Task: estimate the r2SCAN+D3(BJ)-ATM result for Lu2AgP2O [C2/m].
Answer: volume 17.5 Å³ per atom

Q: What does GFN1-xTB (tight binding) give for Al3PAs2 [#36]?
A: The lowest optical phonon at the zone centre (negative if imaginary) is 55.90 cm⁻¹.

Task: estimate the rMS-RPBEl result for PdV2O6 [C2/m] (remark: doubtful: it includes the strain energy of another functional's geometry).
Answer: formation energy -1.76 eV per atom

Task: estimate the HSEsol result for Zr4CN [Cmmm].
Answer: density of states within about 0.2 eV of the Fermi level 0.434 states/eV per atom